First-principles data

aluminum nitride (AlN), Hf–Si complex (HfAl–SiAl), charge 0, C1 symmetry; PBEsol at r2SCAN's lattice; mean distance from Si to 3 N neighbours (for the defect's Si) 1.831 Å